* LaFeN$_2$ (I-42d, tetragonal): r2SCAN+rVV10, averaged at 300 K ⟨m$_h$*⟩ 1.38 m0
* SnNbS$_2$ (P-6m2, hexagonal): DFT-PBEsol ΔE$_f$ -1.0 eV per atom
* Ti$_2$O$_3$F (P4/mmm, tetragonal): r2SCAN+rVV10, for the best-conducting or the mean polarisation energy of the first plasmon for the polarisation of highest conductivity or averaged over polarisations 2.13 eV
* Nb$_6$AlTe (F4$_1$32, cubic): DFT-r2SCAN ΔE$_f$ -0.3 eV per atom
* ScOs (Pm-3m, cubic): DFT-r2SCAN magnetic moment per atom 0.0 Bohr magnetons per atom
* RbReO$_2$Cl$_4$ (P1, triclinic): DFT-r2SCAN V/N 25 A^3/atom
* Ca2ThS3 (P-3m1): DFT-r2SCAN solar absorptance of a flat surface 60 %, T$_{vis}$ (daylight, 200 nm thick film) 3 %
* Ba2PdTe4 (Immm): r2SCAN+rVV10, for the best-conducting or the mean polarisation energy of the first plasmon for the polarisation of highest conductivity or averaged over polarisations 2.33 eV
* KTcO$_3$ (Pm-3m, cubic): r2SCAN, for the best-conducting or the mean polarisation energy of the first plasmon for the polarisation of highest conductivity or averaged over polarisations 2.26 eV
* PbHgI$_4$ (Cm, monoclinic): r2SCAN+rVV10 V/N 41 A^3/atom
* selenium(IV) oxide (Pmc2$_1$, orthorhombic): DFT-r2SCAN ΔE$_f$ -0.7 eV per atom; vs lab value: SeO2 (P42/mbc): formation enthalpy -56.33 kcal/mol (298 K)
* HfTaB$_4$ (Immm, orthorhombic): DFT-PBEsol magnetic moment per atom 0.0 Bohr magnetons per atom
* Sn$_2$TeI$_2$ (R-3m, rhombohedral): HSE06+D3 magnetic moment per atom 0.0 Bohr magnetons per atom
* ThRh$_2$Ge$_2$ (P4/nmm, tetragonal): DFT-r2SCAN magnetic moment per atom 0.0 Bohr magnetons per atom
* Al$_4$NbCN$_4$ (P3m1, trigonal): PBEsol, Reuss's bound at 300 K Reuss lower bound on the bulk modulus at T = 300 K from GGA-PBEsol 210.9 GPa
* Cs2LiInF6 (Fm-3m): DFT-r2SCAN (remark: without LO-TO splitting) highest optical phonon frequency at Γ 455 1/cm